{"formula": "amorphous SiO2 with 4.1 OH per nm²", "case": "reaction O-H* + SiH3(NiPr2) → O-SiH2(NiPr2)* + H2 (first ligand exchange), 1.45 nm² cell", "xc": "transition-state theory on rev-vdW-DF2//r²SCAN+rVV10", "remark": "r2SCAN+rVV10 missed its lab check on barriers; one patch of a glass that a learned potential made", "log_10 k(100 °C) for barrier crossing by the adsorbed reactant (k in s⁻¹)": -7.1, "log_10 k(200 °C) for barrier crossing by the adsorbed reactant (k in s⁻¹)": -2.9, "log_10 k(300 °C) for barrier crossing by the adsorbed reactant (k in s⁻¹)": -0.2, "log_10 k(400 °C) for barrier crossing by the adsorbed reactant (k in s⁻¹)": 1.7}